* tetragonal Sc₃Ru₂Ni (space group No. 123): SevenNet-0 (machine-learned potential) lowest Γ-point phonon frequency excluding acoustic modes (imaginary reported as negative) 58.61 1/cm
* tetragonal ZrNb₂Al (space group No. 123): PBEsol resistivity ρ at 300 K 42.3 uOhm cm
* tetragonal RbAlO₂ (space group No. 122): MACE-MPA-0 (machine-learned potential) C44 26.90 GPa, Poisson's ratio (Hill) 0.311, longitudinal sound velocity v_l (polycrystalline) 5.428 km/s, transverse wave speed c_T in a polycrystalline solid 2.844 km/s, elastic-constant Debye temperature T_D 374.9 K
* tetragonal Sr₂NiAuN (space group No. 123): PET-OMat-S (machine-learned potential) C44 19.95 GPa, Poisson's ratio (Hill) 0.301, longitudinal sound velocity v_l (polycrystalline) 3.891 km/s, transverse wave speed c_T in a polycrystalline solid 2.075 km/s, elastic-constant Debye temperature T_D 248.8 K
* CsLaHgBr6 (space group P312), at 1 GPa: GW (G0W0 from r2SCAN) calculated E_g 4.09 eV
* trigonal InGa₄AlSb₆ (space group No. 156), [112̄0] axis strained uniaxially by -3%: r2SCAN (remark: doubtful: the gap is so narrow that the bands may be crossed or inverted) calculated E_g 0.02 eV
* tetragonal Rb₂NaTiOF₅ (space group No. 107): SevenNet-l3i5+D3(BJ) (machine-learned potential) Voigt–Reuss–Hill shear modulus 23.98 GPa, E_VRH 60.73 GPa, C11 75.71 GPa, C12 27.98 GPa, C13 28.55 GPa, C33 68.94 GPa
* tetragonal ordered Zr₀.₇₅Hf₀.₂₅O₂ (space group No. 121): r2SCAN V/N 11.2 Å3/atom
* Co3Al2Ge2 (space group Immm), +1% biaxial strain in the (100) plane: HSE06 N(E) within ~0.2 eV of E_F 0.254 states/eV per atom, ΔE vs. the undeformed cell 2.198 meV/atom, avg. in-plane stress (+ = tension) 2.986 GPa
* trigonal In₂GaAlP₄ (space group No. 156), at 6 GPa: PBEsol (remark: without LO-TO splitting) highest optical phonon frequency at Γ 468 1/cm
* rhombohedral Cu₂SnCl₆ (space group No. 148): TM electron effective mass m* 0.48 m₀
* Ba2NiCd (space group R3m): PBEsol V/N 36.8 Å3/atom
* cubic RhCoAl₂ (space group No. 225): LDA (remark: without LO-TO splitting) highest optical phonon frequency at Γ 357 1/cm
* orthorhombic GaAlNSb (space group No. 26): MS2 N(E) within ~0.2 eV of E_F 0.183 states/eV per atom
* triclinic KSeO₄ (space group No. 2): PBEsol V/N 17.6 Å3/atom
* tetragonal BaMgZnGa₂ (space group No. 119): PBEsol lowest Γ-point phonon frequency excluding acoustic modes (imaginary reported as negative) 83.56 1/cm